First-principles data

crystal	symmetry	theory	remark	top zone-centre optical mode [cm-1]
InGa3Sb4	Amm2	PET-OMat-S (machine-learned potential)	without LO-TO splitting	200
AgAl3	Pm-3m	EAM (force field)	without LO-TO splitting	273